Calculated properties

Crystal; Case; Method; Remark; E_B(Rh 3d5/2) (E_F = 0, calibrated to one experimental line) [eV]; Rh 3d5/2 BE shift from the substrate signal [eV]
Rh(111) (clean surface); "surface Rh atom (bonded to 9 Rh, and to Pt of the adsorbate; level with the adsorbate-free surface's top heavy atom; one of 2 alike) beside intact adsorbed Pt(MeCp)Me3, at a coverage of 1.01/nm²"; PBEsol ΔSCF on r²SCAN+rVV10 geometries; "its lab check passed, but had no case like this; partly dissociated, with a bond stretched by over 18%"; 306.74; -0.48